Calculated properties

Formula	System	Method	Remark	Result
cubic AlAs(110) on tetragonal Ga2AsP(112) [zincblende (110)], fit 2	-	r2SCAN+rVV10	-	work of separation (WoS) 1.94 J m-2; shortest interatomic distance across the interface 2.37 Å; interfacial dipole shift -0.11 eV
β-In0.25Ga1.75O3/β-Al0.25In0.5Ga1.25O3, pseudomorphic on β-In0.25Ga1.75O3(−201)	-	a dielectric-dependent hybrid with spin–orbit coupling	this method failed a lab check: barrier for holes	valence band offset of β-In0.25Ga1.75O3 with respect to β-Al0.25In0.5Ga1.25O3 -0.214 eV
Fd-3m TiW(110) [bcc (110)] on C2/m SrBi2O4(100)	-	r2SCAN+rVV10	-	shortest interatomic distance across the interface 1.88 Å; interface dipole potential step ΔV 2.79 eV
In0.625Ga0.375As0.875P0.125/InAs0.25P0.75, pseudomorphic on InP(001)	-	HSE06 with spin–orbit coupling	-	conduction band offset of InAs0.25P0.75 with respect to In0.625Ga0.375As0.875P0.125 0.202 eV; valence band offset of In0.625Ga0.375As0.875P0.125 with respect to InAs0.25P0.75 0.232 eV; calculated band gap of In0.625Ga0.375As0.875P0.125 0.659 eV; calculated band gap of InAs0.25P0.75 1.094 eV
PdIn/AlGaN2(10-10)	-	DFT (r2SCAN)	-	γ_int 1.71 J m-2
PtTe on AlGaN2(0001)	-	DFT (r2SCAN)	-	γ_int 0.93 J m-2
In0.125Ga0.875As0.1875Sb0.8125/CdS0.75Te0.25, pseudomorphic on InAs(110)	-	HSE06 with spin–orbit coupling	this method failed a lab check: barrier for electrons	conduction band offset of CdS0.75Te0.25 with respect to In0.125Ga0.875As0.1875Sb0.8125 -0.292 eV
P4/mmm TiAlN2(001) [rock salt (100)] on Fm-3m Li2O(111)	-	r2SCAN+rVV10	-	shortest interatomic distance across the interface 1.98 Å; interface dipole potential step ΔV 2.73 eV
β-MoTe2(001) on monoclinic LuTaO4(11-1)	-	r2SCAN+rVV10	this method failed a lab check: work of separation	work of interfacial separation 0.44 J m-2
In0.4375Al0.5625As/InAs0.375P0.625, pseudomorphic on InP(001)	-	HSE06 with spin–orbit coupling	-	conduction band offset of InAs0.375P0.625 with respect to In0.4375Al0.5625As -0.483 eV; valence band offset of In0.4375Al0.5625As with respect to InAs0.375P0.625 -0.089 eV; calculated band gap of In0.4375Al0.5625As 1.528 eV; calculated band gap of InAs0.375P0.625 0.956 eV
rhombohedral CaCO3(10-14) grown on tetragonal AgAlS2(110)	-	r2SCAN+rVV10 with HSE06 band edges	-	valence band offset of CaCO3 with respect to AgAlS2 -1.89 eV; conduction band offset of CaCO3 with respect to AgAlS2 2.05 eV
Se-for-Ge/Si substitution at the PtSi(110)/Si0.5Ge0.5(111) heterointerface	1.25×10¹⁴ per cm²	hybrid DFT (HSE06)	the reference site may not be converged; an idealized interface; the same calculation in r2SCAN failed its lab check	dopant energy at the interface relative to that in bulk Si0.5Ge0.5 -1.87 eV; dopant energy at the interface relative to that in bulk PtSi -2.60 eV; impurity transfer energy from bulk Si0.5Ge0.5 to bulk PtSi 0.73 eV
Fd-3m Ti2C(100) on Fm-3m ThSe(100)	-	r2SCAN+rVV10	-	work of interfacial separation 1.87 J m-2; shortest interatomic distance across the interface 2.55 Å; contact potential difference (CPD) 1.32 eV
Ru2P on diamond(001)	-	r2SCAN with HSE06 band edges	this method failed its lab check	n-type SBH 4.28 eV; p-type SBH 1.02 eV
P-3m1 Ta2C(0001) on Pnma BaSi2O5(100)	-	r2SCAN+rVV10	this method failed a lab check: work of separation	work of interfacial separation 0.30 J m-2
Hf2Ga3 on 4H-SiC(0001)	-	DFT (r2SCAN)	-	γ_int 1.60 J m-2
tetragonal PdHg(110)/orthorhombic Sb2Se3(100) contact	-	r2SCAN+rVV10 with HSE06 band edges	this method failed a lab check: a barrier's change between two metals on one substrate	n-type SBH 0.36 eV; p-type SBH 0.98 eV
tetragonal NbAs(001)/tetragonal AgGaSe2(110) contact	-	r2SCAN+rVV10 with HSE06 band edges	this method failed a lab check: a barrier's change between two metals on one substrate	n-type SBH -0.03 eV; p-type SBH 1.42 eV
HfGe2/α-Ga2O3(0001)	-	r2SCAN with HSE06 band edges	this method failed its lab check	n-type SBH -0.13 eV; p-type SBH 4.75 eV
In(101) on MgTiO3(0001) (ilmenite structure)	-	r2SCAN+rVV10 with HSE06 band edges	-	n-type SBH 1.78 eV
rhombohedral Ba2NF(10-14) on tetragonal BaCu2O2(001)	-	r2SCAN+rVV10	-	work of interfacial separation 1.46 J m-2; shortest interatomic distance across the interface 1.87 Å; interface dipole potential step ΔV -0.53 eV
tetragonal PbTiO3(100) on stannite-type Cu2CdSnTe4(001)	-	r2SCAN+rVV10	-	work of interfacial separation 0.55 J m-2; shortest interatomic distance across the interface 1.96 Å; interface dipole potential step ΔV -0.41 eV
Ti3Ca on amorphous SiO2	-	DFT (r2SCAN)	a learned potential made the glass	effective work function (EWF) 2.969 eV; vacuum work function of the separated metal slab 2.640 eV; unrelaxed work of adhesion 2.644 J m-2
trigonal SiTe2(01-11)/matlockite-type CaHBr(001) contact	-	r2SCAN+rVV10 with HSE06 band edges	this method failed a lab check: a barrier's change between two metals on one substrate	n-type SBH 2.52 eV; p-type SBH 2.64 eV